Simulation summary

Within r2SCAN with HSE06 band edges, Ir deposited on SiGe(110) is found to have an electron barrier of 0.764 eV and a hole barrier of 0.270 eV.
Within r2SCAN+rVV10 with HSE06 band edges, the TiC(100)/Rb<sub>2</sub>O(100) interface (remark: this method failed a lab check: a barrier's change between two metals on one substrate) is found to have an electron barrier of 2.12 eV and a hole barrier of 0.631 eV.
Within r2SCAN+rVV10 with HSE06 band edges, Fm-3m Co2FeAl(100) on P4/nmm LaSF(001) (remark: this method failed a lab check: a barrier's change between two metals on one substrate) is found to have an electron barrier of -0.0841 eV and a hole barrier of 2.44 eV.
the Mo(100)/MgAl<sub>2</sub>O<sub>4</sub>(110) interface, coincidence cell 3 was studied in r2SCAN+rVV10 with HSE06 band edges (remark: this method failed a lab check: a barrier's change between two metals on one substrate), where its electron barrier equals 2.91 eV and its hole barrier equals 4.36 eV.
Within r2SCAN+rVV10 with HSE06 band edges, the Mo<sub>2</sub>B(211)/BaH<sub>2</sub>(100) interface (remark: this method failed a lab check: a barrier's change between two metals on one substrate) is found to have an electron barrier of 1.30 eV and a hole barrier of 2.59 eV.
Within r2SCAN+rVV10 with HSE06 band edges, Pm-3m TbHg(110) on P63mc AlN(11-20) (remark: this method failed a lab check: a barrier's change between two metals on one substrate; 4f levels left out) is found to have an electron barrier of 2.65 eV and a hole barrier of 3.00 eV.
Within r2SCAN+rVV10 with HSE06 band edges, the Pt(100)/CdCl<sub>2</sub>(0001) interface (remark: this method failed a lab check: a barrier's change between two metals on one substrate) is found to have an electron barrier of 0.991 eV and a hole barrier of 3.87 eV.
Within r2SCAN with HSE06 band edges, Re deposited on BAs(001) (remark: this method failed a lab check: a barrier's change between two contacts on one III–V crystal; this method failed a lab check: a barrier's change between two nitrides or other such compounds on Si or Ge) is found to have an electron barrier of 1.20 eV and a hole barrier of 0.559 eV.
Within r2SCAN+rVV10 with HSE06 band edges, P-6m2 LiPd(10-11) on F-43m BeS(110) (remark: this method failed a lab check: a barrier's change between two metals on one substrate) is found to have an electron barrier of 1.44 eV and a hole barrier of 2.64 eV.
Within r2SCAN+rVV10 with HSE06 band edges, the Ti<sub>5</sub>Se<sub>4</sub>(100)/SnO<sub>2</sub>(110) interface (remark: this method failed a lab check: a barrier's change between two metals on one substrate) is found to have an electron barrier of -0.413 eV and a hole barrier of 3.27 eV.
the cubic TaN(100)/RbCaF<sub>3</sub>(100) interface was studied in r2SCAN+rVV10 with HSE06 band edges (remark: this method failed a lab check: a barrier's change between two metals on one substrate), where its electron barrier equals 0.799 eV and its hole barrier equals 7.92 eV.
amorphous Si0.8Ge0.2O2 on GaN was studied in r2SCAN with hybrid band edges (remark: a learned potential made the glass; this method failed a lab check: barrier for electrons), where its electron barrier equals 3.10 eV.
the bcc W(110)/YPO<sub>4</sub>(100) interface, coincidence cell 2 was studied in r2SCAN+rVV10 with HSE06 band edges (remark: this method failed a lab check: a barrier's change between two metals on one substrate), where its electron barrier equals 3.21 eV and its hole barrier equals 4.66 eV.
Within r2SCAN+rVV10 with HSE06 band edges, the TaSb<sub>2</sub>(001)/As<sub>2</sub>Se<sub>3</sub>(010) interface (remark: this method failed a lab check: a barrier's change between two metals on one substrate) is found to have an electron barrier of 1.15 eV and a hole barrier of 0.816 eV.
Within r2SCAN+rVV10 with HSE06 band edges, the InTe(111)/MgAl<sub>2</sub>O<sub>4</sub>(111) interface (remark: this method failed a lab check: a barrier's change between two metals on one substrate) is found to have an electron barrier of 4.15 eV and a hole barrier of 3.12 eV.
the Cd(0001)/Be<sub>2</sub>C(111) interface, coincidence cell 2 was studied in r2SCAN+rVV10 with HSE06 band edges (remark: this method failed a lab check: a barrier's change between two metals on one substrate), where its electron barrier equals 1.29 eV and its hole barrier equals 0.621 eV.
NbSi<sub>2</sub> deposited on CdSe(10-10) was studied in r2SCAN with HSE06 band edges (remark: this method failed a lab check: a barrier's change between two contacts on one III–V crystal; this method failed a lab check: a barrier's change between two nitrides or other such compounds on Si or Ge), where its electron barrier equals 0.245 eV and its hole barrier equals 1.17 eV.
Mo(110) on Sc<sub>2</sub>Si<sub>2</sub>O<sub>7</sub>(110) (thortveitite structure) was studied in r2SCAN+rVV10 with HSE06 band edges, where its electron barrier equals 1.55 eV.
Within r2SCAN+rVV10 with HSE06 band edges, the Pd<sub>2</sub>B(010)/SnO<sub>2</sub>(100) interface (remark: this method failed a lab check: a barrier's change between two metals on one substrate) is found to have an electron barrier of -0.0548 eV and a hole barrier of 2.91 eV.
Within r2SCAN+rVV10 with HSE06 band edges, the NiGe(001)/cubic ZrO<sub>2</sub>(110) interface (remark: this method failed a lab check: a barrier's change between two metals on one substrate) is found to have an electron barrier of 1.16 eV and a hole barrier of 3.84 eV.
the ZrSi(010)/SrTiO<sub>3</sub>(100) interface was studied in r2SCAN+rVV10 with HSE06 band edges (remark: this method failed a lab check: a barrier's change between two metals on one substrate), where its electron barrier equals 0.325 eV and its hole barrier equals 3.01 eV.
the NiSi(011)/CdCl<sub>2</sub>(0001) interface, coincidence cell 2 was studied in r2SCAN+rVV10 with HSE06 band edges (remark: this method failed a lab check: a barrier's change between two metals on one substrate), where its electron barrier equals 0.452 eV and its hole barrier equals 4.41 eV.
Within r2SCAN+rVV10 with HSE06 band edges, I4/mmm In(101) on Fm-3m HgF2(111) (remark: this method failed a lab check: a barrier's change between two metals on one substrate) is found to have an electron barrier of -0.240 eV and a hole barrier of 2.73 eV.
the WN(10-10)/AlSb(100) interface, coincidence cell 2 was studied in r2SCAN+rVV10 with HSE06 band edges (remark: this method failed a lab check: a barrier's change between two metals on one substrate), where its electron barrier equals 1.55 eV and its hole barrier equals -0.000660 eV.
P42/mnm IrO2(110) on Fm-3m NaF(100) was studied in r2SCAN+rVV10 with HSE06 band edges (remark: this method failed a lab check: a barrier's change between two metals on one substrate), where its electron barrier equals 3.55 eV and its hole barrier equals 5.29 eV.
the β-W(100)/AlN(10-10) interface was studied in r2SCAN+rVV10 with HSE06 band edges (remark: this method failed a lab check: a barrier's change between two metals on one substrate), where its electron barrier equals 2.51 eV and its hole barrier equals 3.13 eV.
Within r2SCAN+rVV10 with HSE06 band edges, the Pd(100)/SrTiO<sub>3</sub>(100) interface (remark: this method failed a lab check: a barrier's change between two metals on one substrate) is found to have an electron barrier of 0.683 eV and a hole barrier of 2.65 eV.
the hexagonal NbN(10-10)/TiO<sub>2</sub>(100) [P4<sub>2</sub>/mnm] interface was studied in r2SCAN+rVV10 with HSE06 band edges (remark: this method failed a lab check: a barrier's change between two metals on one substrate), where its electron barrier equals 1.29 eV and its hole barrier equals 2.08 eV.
Ta(110) on Sr-terminated SrHfO<sub>3</sub>(010) (orthorhombic perovskite structure) was studied in r2SCAN+rVV10 with HSE06 band edges, where its electron barrier equals 1.23 eV.
Within r2SCAN+rVV10 with HSE06 band edges, P41212 Ti5Si4(101) on Fm-3m Rb2O(110), fit 2 (remark: this method failed a lab check: a barrier's change between two metals on one substrate) is found to have an electron barrier of 0.714 eV and a hole barrier of 2.03 eV.
the NbAs(103)/GaP(110) interface, coincidence cell 2 was studied in r2SCAN+rVV10 with HSE06 band edges (remark: this method failed a lab check: a barrier's change between two metals on one substrate), where its electron barrier equals 1.12 eV and its hole barrier equals 1.09 eV.
the HoTl(100)/SrO(100) interface was studied in r2SCAN+rVV10 with HSE06 band edges (remark: this method failed a lab check: a barrier's change between two metals on one substrate; 4f levels left out), where its electron barrier equals -0.214 eV and its hole barrier equals 4.99 eV.